Computed values

α-cristobalite SiO2(101) slab terminated with Cl at an areal density of 4.9 nm⁻², etch step (*O)3SiCl + HF(g) + H2O(g) → (*O)2SiClF + *OH + H2O(g) (HF breaking the Si-O back bond, with H2O as the proton's relay), 1.63 nm² surface cell
functional: r²SCAN+rVV10
d(Si–F) of the new bond in the product: 1.59 angstrom
d(O–H) of the new bond in the product: 0.96 angstrom

Pt(acac)2* → Pt(CH3C(O)CHC(CH2)O)(acac)* + H* on Pt(111), acac: acetylacetonate
functional: r²SCAN+rVV10//rev-vdW-DF2
remark: the same calculation in rev-vdW-DF2 missed its lab check
activation energy (Ea) relative to the adsorbed reactant state: 0.59 eV
Ea,app (from the gas-phase reactant): -2.61 eV